Calculated properties

PBEsol run on Zr₅RuCo₄(1 0 1) slab [P4/mmm], d_slab = 9.3 Å finished: net spin moment = 0.16 μB per atom
PBEsol run on CaZn3Ga [Fmm2] finished: volume per atom = 18.4 Å³ per atom
PET-MAD-S 1.6 (machine-learned potential) run on TiIr₃ [P6₃/mmc] finished: elastic stiffness constant C44 = 117.2 GPa, isotropic Poisson ratio (VRH) = 0.257, polycrystalline longitudinal elastic wave velocity vl = 5.051 km/s, transverse sound velocity vt of the polycrystalline aggregate = 2.889 km/s, Debye temperature (elastic) = 393.7 K
HSE06 run on TlZnCl3 [C2/m] finished: E_f = -1.24 eV/atom